{"formula": "Ni2SeTe2", "sg": "#2", "case": "(001) face, 9.9 Å film", "xc": "r²SCAN", "density of electronic states g(E) within roughly 0.2 eV on either side of the Fermi level [states/eV per atom]": 0.612}
{"formula": "In3AuCa3Ge2", "sg": "#189", "case": "(10-10) face, 12.7 Å film", "xc": "r²SCAN", "density of electronic states g(E) within roughly 0.2 eV on either side of the Fermi level [states/eV per atom]": 0.319}
{"formula": "Sr2NaO6I", "sg": "#225", "xc": "LDA", "incompressibility [GPa]": 106}
{"formula": "Al3In3Se2Te4", "sg": "#8", "xc": "r²SCAN+D3(BJ)", "V/N [Å³ per atom]": 32}
{"formula": "Ni4Sr2GeSi", "sg": "#164", "xc": "r²SCAN", "a [angstrom]": 4.053, "c lattice constant [angstrom]": 10.49}
{"formula": "WNb2Si3C6", "sg": "#156", "case": "C-site Ge (site 1 of 6), 1 in 24", "xc": "PBEsol", "substitutional energy [eV]": 3.1}
{"formula": "Al2Zr3", "sg": "#136", "case": "Zr-site Hf (site 2 of 3), 1 in 24", "xc": "r²SCAN+SOC", "density of electronic states g(E) within roughly 0.4 eV on either side of the Fermi level [states/eV per atom]": 0.940}
{"formula": "CoMnCaBaO5", "sg": "#139", "xc": "PET-OMat-S (machine-learned potential)", "isotropic aggregate VS [km/s]": 2.380, "elastic Debye temperature θD [K]": 339.9}
{"formula": "ZnAg2Sc", "sg": "#63", "xc": "r²SCAN", "formation energy per atom [eV atom⁻¹]": -0.2}
{"formula": "ZnLa8", "case": "film with its surfaces parallel to the (110) planes, about 8 Å thick ({100} on the underlying cubic axes)", "xc": "PBEsol", "density of electronic states g(E) within roughly 0.2 eV on either side of the Fermi level [states/eV per atom]": 1.576}
{"formula": "SnAg2Au", "sg": "#119", "case": "(100) face, 6.5 Å film", "xc": "HSE06", "E_vac − EF [eV]": 4.3}
{"formula": "CoIrTiSi", "sg": "#216", "xc": "LDA", "remark": "not the ground state", "computed band gap [eV]": 0.0}
{"formula": "MgLaSn", "sg": "I4/mmm", "case": "(001) surface, 8.2 Å film", "xc": "HISS", "remark": "doubtful: it includes the strain energy of another functional's geometry", "specific surface energy [J m⁻²]": 0.6}
{"formula": "In2Te5 (diindium pentatelluride)", "sg": "#12", "case": "2D sheet, 1 layer", "xc": "r²SCAN+D3(BJ)", "CBM depth below vacuum [eV]": 3.8}
{"formula": "Heusler AlNi2Hf", "sg": "#225", "case": "Hf-site Zr, 1 in 8", "xc": "r²SCAN", "density of electronic states g(E) within roughly 0.4 eV on either side of the Fermi level [states/eV per atom]": 0.651}
{"formula": "Al3Pd2RhHf3", "sg": "#189", "case": "(10-10) face, 12.4 Å film", "xc": "r²SCAN", "specific surface energy [J m⁻²]": 2.1}
{"formula": "Rh7W", "sg": "#225", "case": "neutral W-on-Rh antisite (next to 12 Rh), 32-atom cell, Rh-rich", "xc": "PBEsol", "remark": "doubtful", "defect formation energy [eV]": -0.1}
{"formula": "MnV3", "sg": "#225", "xc": "OFR2", "remark": "doubtful: it includes the strain energy of another functional's geometry", "formation energy per atom [eV atom⁻¹]": -0.2}
{"formula": "B1 yttrium nitride", "case": "Y-site Cd, 1 in 16", "xc": "r²SCAN", "remark": "doubtful: the moment doesn't fit the electron count, so bands are partly filled on this k-mesh", "computed largest gap near EF [eV]": 0.925, "computed HOMO-LUMO gap [eV]": 0.000, "measured": "undoped YN (Fm-3m): band gap 1.5 eV"}
{"formula": "Mg5CaSe6", "sg": "#12", "xc": "PBEsol", "orientationally averaged effective hole mass (harmonic average) [m_e]": 0.356, "Voigt–Reuss–Hill shear modulus [GPa]": 40.46, "modulus of elasticity (Hill average) [GPa]": 99.65, "Voigt-Reuss-Hill Poisson ratio ν_VRH": 0.232, "vL (polycrystal) [km/s]": 5.269}
{"formula": "In2Zr4N", "sg": "#141", "case": "(110) face, 7.8 Å film", "xc": "LDA", "E_vac − EF [eV]": 3.8}
{"formula": "Ti6CN2", "sg": "#136", "case": "(001) face, 4.6 Å film", "xc": "mBEEF", "density of electronic states g(E) within roughly 0.2 eV on either side of the Fermi level [states/eV per atom]": 1.035}
{"formula": "Ta2TiGe2", "sg": "#127", "case": "(100) face, 6.7 Å film", "xc": "HSE06", "E_vac − EF [eV]": 4.3}
{"formula": "Ba2AuSb", "sg": "Fm-3m", "case": "(110) surface, 11.5 Å film", "xc": "HISS", "CBM depth below vacuum [eV]": 2.4}
{"formula": "GaVHf", "sg": "#129", "xc": "HSE06", "computed band gap [eV]": 0.0}
{"formula": "Zn4BeS5", "sg": "#160", "xc": "HISS", "computed band gap [eV]": 4.2}
{"formula": "RuRh2Pd", "sg": "P4/mmm", "case": "(110) surface, 3.8 Å film", "xc": "HSE06", "E_vac − EF [eV]": 5.0}
{"formula": "LiNbO3-type lithium tantalate", "case": "Ta-site Ga, 12.5% Ga", "xc": "BEEF-vdW", "total spin magnetic moment of the cell [μB]": 2, "maximum local spin moment [μB]": 0.466}
{"formula": "Mo4V3", "sg": "#139", "xc": "MACE-MPA-0 (machine-learned potential)", "V/N [Å³ per atom]": 15}
{"formula": "IrTa7", "sg": "#200", "case": "neutral vacant Ta site (14-fold site), 32-atom cell, Ta-rich", "xc": "r²SCAN", "defect formation energy [eV]": 3.6}
{"formula": "ZnIr3W2", "sg": "#123", "xc": "r²SCAN+SOC", "remark": "doubtful", "density of electronic states g(E) within roughly 0.4 eV on either side of the Fermi level [states/eV per atom]": 0.468}
{"formula": "ScLuO2", "sg": "#166", "case": "(11-20) face, 5.2 Å film", "xc": "r²SCAN+rVV10", "computed band gap [eV]": 0.0}